Simulation summary

We ran r2SCAN on Al2NP (space group P3m1) (+1% biaxial strain in the (0001) plane) and found that its lattice parameter a is 3.516 Å, its c lattice constant is 11.33 Å, its density is 2.708 g/cc, its average nearest-neighbor distance ⟨dNN⟩ is 2.042 Å, its min. Al–1NN distance is 1.861 Å and its longest Al–neighbour distance in the first coordination sphere is 2.364 Å. We ran r2SCAN on Al3PSb2 (space group Imm2) (+3% biaxial strain in the (001) plane) and found that its lattice parameter a is 4.323 Å, its unit cell dimension b is 12.98 Å, its c lattice constant is 5.757 Å, its density is 3.653 g/cc, its average nearest-neighbor distance ⟨dNN⟩ is 2.503 Å and its min. Sb–1NN distance is 2.668 Å. When OsFrF6 (space group #166) is calculated with HSE06, the lattice parameter a is 8.266 Å, the c lattice constant is 8.398 Å, the density is 5.285 g/cc, the average nearest-neighbor distance ⟨dNN⟩ is 2.053 Å, the min. F–1NN distance is 1.880 Å and the longest F–neighbour distance in the first coordination sphere is 1.880 Å. Experimentally, unstrained SiO2 (hexagonal) has a density of 2650 kg/m³ (298 K). We ran r2SCAN on SiO2 (space group Ibam) (-3.6% uniaxial strain along [100]) and found that its lattice parameter a is 4.675 Å, its unit cell dimension b is 10.74 Å, its c lattice constant is 8.932 Å, its density is 2.669 g/cc, its average nearest-neighbor distance ⟨dNN⟩ is 1.608 Å and its min. O–1NN distance is 1.605 Å.